DFT results

formula; symmetry; functional; result
Y-Ru-Rh compound Y3RuRh; P21/c, no. 14; r2SCAN; "Vzz(Ru) 7.36 ×10²¹ V/m²; ηQ(Ru) 0.78; magnitude of e²qQ/h at the Ru site 81.9 MHz; maximum ruthenium nuclear quadrupole resonance (NQR) frequency 22.5 MHz; Vzz(Rh) 8.84 ×10²¹ V/m²; ηQ(Rh) 0.95"
Zn2ScO2(PO4); C2/c; r2SCAN; "Vzz(Zn) -7.67 ×10²¹ V/m²; ηQ(Zn) 0.70; magnitude of e²qQ/h at the Zn site 22.6 MHz; maximum zinc nuclear quadrupole resonance (NQR) frequency 6.29 MHz; Vzz(Sc) 5.47 ×10²¹ V/m²; ηQ(Sc) 0.31"
AgCl2F2; P4/mbm; r²SCAN+rVV10; "Vzz(Ag) -4.73 ×10²¹ V/m²; ηQ(Ag) 0.00; Vzz(Cl) 55.0 ×10²¹ V/m²; ηQ(Cl) 0.06; magnitude of e²qQ/h at the Cl site 109 MHz; maximum chlorine nuclear quadrupole resonance (NQR) frequency 54.4 MHz"
lanthanum manganese aluminum sulfide La2MnAlS6; P21/c, no. 14; r2SCAN; "Vzz(La) 4.18 ×10²¹ V/m²; ηQ(La) 0.87; magnitude of e²qQ/h at the La site 20.8 MHz; maximum lanthanum nuclear quadrupole resonance (NQR) frequency 4.10 MHz; Vzz(Mn) -1.15 ×10²¹ V/m²; ηQ(Mn) 0.98"
Cs2MgHg2Te4; C2/m; r²SCAN+rVV10; "Vzz(Cs) -3.28 ×10²¹ V/m²; ηQ(Cs) 0.87; magnitude of e²qQ/h at the Cs site 0.272 MHz; maximum cesium nuclear quadrupole resonance (NQR) frequency 0.054 MHz; Vzz(Mg) 2.44 ×10²¹ V/m²; ηQ(Mg) 0.13"
Rb2PbBe2F8; R-3m; r2SCAN; "Vzz(Be) -0.109 ×10²¹ V/m²; ηQ(Be) 0.00; magnitude of e²qQ/h at the Be site 0.139 MHz; maximum beryllium nuclear quadrupole resonance (NQR) frequency 0.070 MHz"
CsAlP2O7; P21/c, no. 14; r2SCAN; "Vzz(Cs) -14.6 ×10²¹ V/m²; ηQ(Cs) 0.97; magnitude of e²qQ/h at the Cs site 1.21 MHz; maximum cesium nuclear quadrupole resonance (NQR) frequency 0.233 MHz; Vzz(Al) 0.73 ×10²¹ V/m²; ηQ(Al) 0.25"
Mg4Pd2PtAg; R-3m; r2SCAN; "Vzz(Pd) -0.09 ×10²¹ V/m²; ηQ(Pd) 0.00; magnitude of e²qQ/h at the Pd site 1.47 MHz; maximum palladium nuclear quadrupole resonance (NQR) frequency 0.440 MHz; Vzz(Ag) 0.64 ×10²¹ V/m²; ηQ(Ag) 0.00"
Bi2O2S; P-3m1; r2SCAN; "Vzz(Bi) -13.6 ×10²¹ V/m²; ηQ(Bi) 0.00; magnitude of e²qQ/h at the Bi site 139 MHz; maximum bismuth nuclear quadrupole resonance (NQR) frequency 23.2 MHz; Vzz(O) -0.89 ×10²¹ V/m²; ηQ(O) 0.00"
Cu-Au-In compound Cu2Au6In; C2/m, no. 12; r2SCAN; "Vzz(Cu) 0.99 ×10²¹ V/m²; ηQ(Cu) 0.54; magnitude of e²qQ/h at the Cu site 5.25 MHz; maximum copper nuclear quadrupole resonance (NQR) frequency 2.75 MHz; Vzz(In) 4.61 ×10²¹ V/m²; ηQ(In) 0.99"
radium yttrium cobalt oxide Ra2YCo3O7; P2/m, no. 10; r²SCAN+U; "Vzz(Ra) -24.5 ×10²¹ V/m²; ηQ(Ra) 0.59; Vzz(Y) -1.08 ×10²¹ V/m²; ηQ(Y) 0.22"
Sc-Rh-In-Al compound ScRhInAl4; P4/mmm, no. 123; r2SCAN; "Vzz(Sc) -0.88 ×10²¹ V/m²; ηQ(Sc) 0.00; magnitude of e²qQ/h at the Sc site 4.68 MHz; maximum scandium nuclear quadrupole resonance (NQR) frequency 1.00 MHz; Vzz(Rh) 0.93 ×10²¹ V/m²; ηQ(Rh) 0.00"
Cr3PtN; P-4m2; r2SCAN; "Vzz(N) 1.46 ×10²¹ V/m²; ηQ(N) 0.00; magnitude of e²qQ/h at the N site 0.719 MHz; maximum nitrogen nuclear quadrupole resonance (NQR) frequency 0.539 MHz"
EuSbO4; P21/c, no. 14; r2SCAN; "Vzz(Sb) 5.69 ×10²¹ V/m²; ηQ(Sb) 0.17; magnitude of e²qQ/h at the Sb site 74.7 MHz; maximum antimony nuclear quadrupole resonance (NQR) frequency 22.3 MHz"
olivine lithium manganese arsenate; -; r²SCAN+U; "Vzz(Li) 0.07 ×10²¹ V/m²; ηQ(Li) 0.80; magnitude of e²qQ/h at the Li site 0.067 MHz; maximum lithium nuclear quadrupole resonance (NQR) frequency 0.037 MHz; Vzz(Mn) 3.16 ×10²¹ V/m²; ηQ(Mn) 0.29"
NaSn2SbCl8; P2/m, no. 10; r²SCAN+rVV10; "Vzz(Sb) 3.50 ×10²¹ V/m²; ηQ(Sb) 0.74; magnitude of e²qQ/h at the Sb site 45.9 MHz; maximum antimony nuclear quadrupole resonance (NQR) frequency 12.7 MHz"
calcium nickel oxide CaNi2O4; C2/c, no. 15; r²SCAN+U; "Vzz(Ca) 4.24 ×10²¹ V/m²; ηQ(Ca) 0.27; magnitude of e²qQ/h at the Ca site 4.19 MHz; maximum calcium nuclear quadrupole resonance (NQR) frequency 0.891 MHz"
Ca-Zn-Pb compound Ca5ZnPb3; P63/mcm, no. 193; r2SCAN; "Vzz(Zn) -1.13 ×10²¹ V/m²; ηQ(Zn) 0.00; magnitude of e²qQ/h at the Zn site 3.33 MHz; maximum zinc nuclear quadrupole resonance (NQR) frequency 0.999 MHz; Vzz(Pb) -44.0 ×10²¹ V/m²; ηQ(Pb) 0.66"
yttrium magnesium nickel oxide Y2MgNiO6; R-3, no. 148; r²SCAN+U; "Vzz(Ni) -0.71 ×10²¹ V/m²; ηQ(Ni) 0.00; magnitude of e²qQ/h at the Ni site 2.78 MHz; maximum nickel nuclear quadrupole resonance (NQR) frequency 1.39 MHz; Vzz(O) 9.60 ×10²¹ V/m²; ηQ(O) 0.27"
cesium potassium mercury chloride Cs3K3HgCl8; R-3m, no. 166; r²SCAN+rVV10; "Vzz(Cs) -10.1 ×10²¹ V/m²; ηQ(Cs) 0.30; magnitude of e²qQ/h at the Cs site 0.842 MHz; maximum cesium nuclear quadrupole resonance (NQR) frequency 0.179 MHz; Vzz(K) 1.36 ×10²¹ V/m²; ηQ(K) 0.40"
nickel bismuth antimonide Ni4BiSb12; Im-3, no. 204; r2SCAN; "Vzz(Ni) -1.98 ×10²¹ V/m²; ηQ(Ni) 0.00; magnitude of e²qQ/h at the Ni site 7.74 MHz; maximum nickel nuclear quadrupole resonance (NQR) frequency 3.87 MHz; Vzz(Bi) 0.00 ×10²¹ V/m²; Vzz(Sb) 11.2 ×10²¹ V/m²"
Ca-Sc-Au-Al compound CaScAu4Al2; R-3m, no. 166; r2SCAN; "Vzz(Ca) -0.55 ×10²¹ V/m²; ηQ(Ca) 0.00; magnitude of e²qQ/h at the Ca site 0.546 MHz; maximum calcium nuclear quadrupole resonance (NQR) frequency 0.117 MHz; Vzz(Sc) -0.99 ×10²¹ V/m²; ηQ(Sc) 0.00"
Y-Co-Al compound YCoAl5; P4/mmm, no. 123; r2SCAN; "Vzz(Y) -0.17 ×10²¹ V/m²; ηQ(Y) 0.00; Vzz(Co) 0.39 ×10²¹ V/m²; ηQ(Co) 0.00; magnitude of e²qQ/h at the Co site 3.97 MHz; maximum cobalt nuclear quadrupole resonance (NQR) frequency 0.851 MHz"
Ag6GaSb; P4/mmm; r2SCAN; "Vzz(Ga) -1.00 ×10²¹ V/m²; ηQ(Ga) 0.00; magnitude of e²qQ/h at the Ga site 4.15 MHz; maximum gallium nuclear quadrupole resonance (NQR) frequency 2.08 MHz; Vzz(Sb) 3.45 ×10²¹ V/m²; ηQ(Sb) 0.00"
potassium barium molybdenum oxide K2BaMo2O8; R-3m, no. 166; r2SCAN; "Vzz(K) -2.55 ×10²¹ V/m²; ηQ(K) 0.00; magnitude of e²qQ/h at the K site 3.72 MHz; maximum potassium nuclear quadrupole resonance (NQR) frequency 1.86 MHz; Vzz(Ba) -21.4 ×10²¹ V/m²; ηQ(Ba) 0.00"
Ta-W-Ir compound TaWIr6; P4/mmm, no. 123; r2SCAN; "Vzz(Ta) -0.91 ×10²¹ V/m²; ηQ(Ta) 0.00; magnitude of e²qQ/h at the Ta site 69.5 MHz; maximum tantalum nuclear quadrupole resonance (NQR) frequency 14.9 MHz; Vzz(W) 0.67 ×10²¹ V/m²; ηQ(W) 0.00"
PaOSeI; R3m; r²SCAN+rVV10; "Vzz(Pa) 60.1 ×10²¹ V/m²; ηQ(Pa) 0.00; Vzz(O) -2.73 ×10²¹ V/m²; ηQ(O) 0.00; magnitude of e²qQ/h at the O site 1.69 MHz; maximum oxygen nuclear quadrupole resonance (NQR) frequency 0.507 MHz"
cesium copper hafnium sulfide CsCuHfS3; Cmcm, no. 63; r2SCAN; "Vzz(Cs) 9.53 ×10²¹ V/m²; ηQ(Cs) 0.76; magnitude of e²qQ/h at the Cs site 0.790 MHz; maximum cesium nuclear quadrupole resonance (NQR) frequency 0.159 MHz; Vzz(Cu) 0.73 ×10²¹ V/m²; ηQ(Cu) 0.23"
lithium cadmium tin bromide Li2CdSnBr6; R3, no. 146; r²SCAN+rVV10; "Vzz(Cd) 0.89 ×10²¹ V/m²; ηQ(Cd) 0.00; Vzz(Sn) 1.39 ×10²¹ V/m²; ηQ(Sn) 0.00"
Ta2NbGe; Cmcm; r2SCAN; "Vzz(Ta) -13.9 ×10²¹ V/m²; ηQ(Ta) 0.39; magnitude of e²qQ/h at the Ta site 1063 MHz; maximum tantalum nuclear quadrupole resonance (NQR) frequency 224 MHz; Vzz(Nb) -4.55 ×10²¹ V/m²; ηQ(Nb) 0.01"
CaScFe2Si2C; Cm; r2SCAN; "Vzz(Ca) -0.18 ×10²¹ V/m²; ηQ(Ca) 0.25; magnitude of e²qQ/h at the Ca site 0.179 MHz; maximum calcium nuclear quadrupole resonance (NQR) frequency 0.038 MHz; Vzz(Sc) 1.23 ×10²¹ V/m²; ηQ(Sc) 0.86"
CoTaWO6; P42nm; r²SCAN+U; "Vzz(Co) -9.00 ×10²¹ V/m²; ηQ(Co) 0.28; magnitude of e²qQ/h at the Co site 91.4 MHz; maximum cobalt nuclear quadrupole resonance (NQR) frequency 19.4 MHz; Vzz(Ta) 20.3 ×10²¹ V/m²; ηQ(Ta) 0.98"